InGaZnO4 quenched into the amorphous state at 3 K ps⁻¹, In atom (bonded to 7 O at 2.14 to 2.43 Å), undefected host, quenched structure no. 2 by DFT-r2SCAN (remark: such values missed their lab check, which had only other elements; a learned potential made the glass; the sign means little, as η is near 1) → quadrupole coupling C_Q of ¹¹⁵In -147 MHz, field-gradient asymmetry η 0.94